Simulation summary

Al (space group Fm-3m, no. 225), cleavage along a (111) plane doped with P at Al sites, Γ_P = 3.63 nm⁻² (1 per 4 primitive 2D cells), cell charge q = 0, cleavage between atomic planes spaced by 2.30 Å, pre-cleavage state with P in the host
functional: r2SCAN
remark: estimated from the stress that remains
expansion normal to the sheet: -0.03 Å